When silver in place of an niobium atom in amorphous Ni60Nb40 (unweighted average over sites) is calculated with r2SCAN (remark: a learned potential made the glass), the Ag Bader charge is -0.42 e, the volume of the Bader basin of Ag is 17.1 Å^3, the magnetic moment of Ag is 0 Bohr magnetons and the shortest Ag–X distance (X = any atom) is 2.64 Å.